According to r2SCAN+D3(BJ), CrO₂Cl₂ (P2₁) (at 1.5 GPa) has a V/N of 18.7 Å^3/atom. At the r²SCAN level, K₂PbMnV₂O₈ (P-3m1) shows a magnetic moment per atom of 0.36 μ_B/atom. According to HSE06+D3(BJ), Mo₂ReS₄Se₂ (P3m1) (remark: doubtful: it includes the strain energy of another functional's geometry) has a heat of formation of -0.68 eV/atom. At the HSE06 level, Rb₃TaTe₄ (I-43m) (+1.2% biaxial strain in the (001) plane) shows a me* of 0.81 m_e. At the PBEsol level, InGeP (P3m1) (-0.75% biaxial strain in the (0001) plane) (remark: doubtful: the gap is so narrow that the bands may be crossed or inverted) shows a calculated band gap of 0.05 eV. At the MACE-MPA-0 (machine-learned potential) level, Ti6Ga2S (Fm-3m) shows a Voigt–Reuss–Hill shear modulus of 33.56 GPa, an isotropic Young's modulus in the Voigt–Reuss–Hill (VRH) scheme of 91.78 GPa, a second-order elastic constant C11 of 134.7 GPa, a second-order elastic constant C12 of 105.6 GPa, a second-order elastic constant C44 of 58.10 GPa and a Poisson's ratio (Hill) of 0.367. Experimentally, CdTe (F-43m) has a band gap of 1.5 eV (bulk). According to HSE06, CdTe (P4₂/mnm) has a calculated lowest direct band-gap energy E_dir of 1.734 eV. According to SCAN, IrF₄ (Fdd2) (at 7.5 GPa) has a maximum local spin moment of 0.696 μB. According to HSE06, CoPd₂Zn (P4mm) has a magnetic moment per atom of 0.63 μ_B/atom. According to PBEsol, CsAu (Pm-3m) (at 2 GPa) (remark: without LO-TO splitting) has a highest-frequency Γ mode without LO–TO splitting of 74 cm⁻¹. At the WC level, ordered Ta₁.₅Nb₀.₅O₅ (P1) (+3% uniaxial strain along [100]) shows a calculated lowest direct band-gap energy E_dir of 3.097 eV. At the r²SCAN level, Ga₂NAs (R3m) (+1.6% biaxial strain in the (0001) plane) shows a V/N of 17.2 Å^3/atom.